DFT results

| Compound | Case | Theory | Remark | TS bond length of the reacting Ru–N pair [Å] | TS bond length of the reacting Ru–C pair [Å] |
|---|---|---|---|---|---|
| dried a-SiO$_2$ with strained, exposed Si sites and 1.4 free OH/nm² | reaction [C6H6N]* + Ru(tmm)(CO)3 → [C6H6N]Ru(tmm)(CO)2* + CO (Ru(tmm)(CO)3 = tricarbonyl(trimethylenemethane)ruthenium) at a full inhibitor layer of aniline (bound by aniline → C6H6N* + H*; 1.4 per nm²), less one molecule per cell,, 1.45 nm² cell | r²SCAN+rVV10 | an unconfirmed saddle; one patch of a glass that a learned potential made; the slab has a lower form | 3.13 | 2.97 |